First-principles data

Q: What does DFT (PBEsol) give for the Ba-Y compound Ba3Y (space group Cmmm, no. 65)?
A: The calculated Eg is 0.00 eV.

Task: estimate the HISS result for the Au-Pd-Zn compound AuPd2Zn (space group P4/mmm, no. 123) (remark: doubtful: it relaxed to a cell whose proportions differ from the given one's by over 8%).
Answer: calculated Eg 0.00 eV

Task: estimate the r2SCAN meta-GGA result for Zn4O3S (space group I-42m, no. 121) (at p = 12 GPa).
Answer: calculated Eg 1.47 eV

Task: estimate the HSE06 hybrid DFT result for the lead cadmium telluride Pb3CdTe4 (space group Pmmm, no. 47) (remark: doubtful: the gap is so narrow that the bands may be crossed or inverted).
Answer: calculated Eg 0.11 eV